First-principles data

The (11-20) facet of ScAlN2 (P3m1) (thickness t = 8.3 Å) was studied in LDA, where its ionization energy equals 4.41 eV.